With r²SCAN, we obtain for an O atom (bonded to 3 Ga; 3.90 Å from the defect) at an O vacancy (charge 0; the missing O was bonded to 3 Ga; nearest metals Ga at 1.5 Å, Ga at 1.7 Å, Ga at 2.4 Å, Ga at 3.1 Å and Ga at 3.4 Å) in gallium zinc oxide (amorphous, 5 Ga per 1 Zn) (remark: not checked against measurements; a learned potential made the glass; with the core hole its sign may differ) an initial-state O 1s binding-energy shift (relative to its element's mean in the defect-free film) of 0.45 eV and an initial-state O 1s binding-energy shift (relative to the same atom without the defect) of 0.09 eV.
Calculations on an O atom (bonded to 3 Ga; 2.90 Å from the defect) at an O vacancy holding one H (charge +1; as H on metal; the missing O was bonded to 1 In, 1 Ga and 1 Zn; nearest metals Ga at 2.1 Å, Zn at 2.1 Å, In at 2.7 Å, Ga at 2.7 Å and Zn at 3.1 Å) in a-InGaZnO (In:Ga:Zn = 1:4:1) with r²SCAN (remark: not checked against measurements; a learned potential made the glass; without the cell's charged background, about 0.2 eV higher per unit of positive charge; with the core hole its sign may differ) yield an initial-state O 1s binding-energy shift (relative to its element's mean in the defect-free film) of 0.12 eV and an initial-state O 1s binding-energy shift (relative to the same atom without the defect) of 0.25 eV.